Computed values

amorphous GaZnO_x (Ga/Zn = 2/1), O atom (bonded to 2 Ga and 1 Zn at 1.79 to 1.94 Å), melt-quench model no. 8, without defects; r2SCAN with semicore states (remark: such values missed their lab check; a learned potential made the glass); NQCC C_Q for ¹⁷O 5.11 MHz
amorphous In-Ga-Zn-O (In:Ga:Zn = 1:3:6), O atom (bonded to 2 Ga and 1 Zn at 1.85 to 1.96 Å), melt-quench model no. 5, without defects; r2SCAN with semicore states (remark: such values missed their lab check; a learned potential made the glass); NQCC C_Q for ¹⁷O 4.55 MHz
amorphous In-Ga-Zn oxide (In:Ga:Zn = 10:1:1), O atom (bonded to 2 In and 1 Ga; 3.52 Å from the defect) at interstitial H (charge -1; as a hydroxyl; nearest metals In at 2.5 Å, In at 2.7 Å, In at 2.8 Å, Ga at 2.8 Å and Ga at 2.9 Å); LAK on r2SCAN geometries (remark: such values missed their lab check; a learned potential made the glass; it may ionize in a larger cell; metals trap two of the electrons, and in HSE06 such forms are almost never as stable as charge +1); NQCC C_Q for ¹⁷O 4.54 MHz
amorphous In-Ga-Zn-O (In:Ga:Zn = 2:1:2), O atom (bonded to 1 In, 1 Ga and 2 Zn; 2.56 Å from the defect) at two interstitial H from a split H2 (charge 0; as one H on metal and a hydroxyl; the metals nearest to either H are In at 1.9 Å, Zn at 2.4 Å, Zn at 2.4 Å, Zn at 2.5 Å and Zn at 2.5 Å); LAK on r2SCAN geometries (remark: such values missed their lab check; a learned potential made the glass); NQCC C_Q for ¹⁷O 3.29 MHz
amorphous In-Ga-Zn-O (In:Ga:Zn = 1:1:4), O atom (bonded to 1 In and 2 Ga at 1.83 to 2.18 Å), melt-quench model no. 6, without defects; r2SCAN with semicore states (remark: such values missed their lab check; a learned potential made the glass); NQCC C_Q for ¹⁷O 4.29 MHz
amorphous In-Zn oxide (In:Zn = 2:1), O atom (bonded to 4 In; 3.82 Å from the defect) at an O vacancy (charge +2; the missing O was bonded to 3 In; nearest metals In at 2.3 Å, In at 2.3 Å, In at 2.4 Å, Zn at 3.1 Å and In at 3.6 Å); HSE06 on r2SCAN geometries (remark: such values missed their lab check; a learned potential made the glass); NQCC C_Q for ¹⁷O -0.51 MHz
amorphous Ga2O3 (a-Ga2O3), O atom (bonded to 3 Ga; 3.81 Å from the defect) at an O vacancy (charge 0; the missing O was bonded to 3 Ga; nearest metals Ga at 1.4 Å, Ga at 1.7 Å, Ga at 2.5 Å, Ga at 3.3 Å and Ga at 3.4 Å); LAK on r2SCAN geometries (remark: such values missed their lab check; a learned potential made the glass); NQCC C_Q for ¹⁷O 4.82 MHz
amorphous Ga-Zn oxide (Ga:Zn = 1:1), O atom (bonded to 2 Ga and 1 Zn; 2.99 Å from the defect) at an O vacancy holding two H (charge +2; as one H on metal and a hydroxyl; the missing O was bonded to 2 Ga and 1 Zn; nearest metals Ga at 1.7 Å, Ga at 1.9 Å, Zn at 2.3 Å, Zn at 2.7 Å and Ga at 3.4 Å); LAK on r2SCAN geometries (remark: such values missed their lab check; a learned potential made the glass); NQCC C_Q for ¹⁷O 5.57 MHz
amorphous In-Ga-Zn-O (In:Ga:Zn = 2:1:1), O atom (bonded to 4 In at 2.06 to 2.23 Å), melt-quench model no. 8, without defects; LAK on r2SCAN geometries (remark: such values missed their lab check; a learned potential made the glass); NQCC C_Q for ¹⁷O 2.00 MHz
amorphous In-Ga-Zn-O (In:Ga:Zn = 1:4:1), O atom (bonded to 2 In, 1 Ga and 1 Zn; 3.67 Å from the defect) at interstitial H (charge -1; as a hydroxyl; nearest metals Zn at 2.7 Å, In at 2.7 Å, In at 3.1 Å, Zn at 3.2 Å and Ga at 3.3 Å); LAK on r2SCAN geometries (remark: such values missed their lab check; a learned potential made the glass; metals trap two of the electrons, and in HSE06 such forms are almost never as stable as charge +1); NQCC C_Q for ¹⁷O -2.92 MHz
amorphous InGaO_x (In/Ga = 1/2), O atom (bonded to 2 In and 1 Ga; 3.80 Å from the defect) at interstitial H (charge +1; as a hydroxyl; nearest metals In at 2.5 Å, In at 2.5 Å, In at 2.7 Å, Ga at 2.7 Å and Ga at 2.7 Å); HSE06 on r2SCAN geometries (remark: such values missed their lab check; a learned potential made the glass); NQCC C_Q for ¹⁷O 5.47 MHz
amorphous InGaO_x (In/Ga = 2/1), O atom (bonded to 2 In and 1 Ga; 3.54 Å from the defect) at an O vacancy (charge 0; the missing O was bonded to 3 In and 1 Ga; nearest metals In at 2.0 Å, In at 2.1 Å, In at 2.1 Å, Ga at 2.3 Å and Ga at 4.0 Å); HSE06 on r2SCAN geometries (remark: such values missed their lab check; a learned potential made the glass; it may ionize in a larger cell); NQCC C_Q for ¹⁷O 5.22 MHz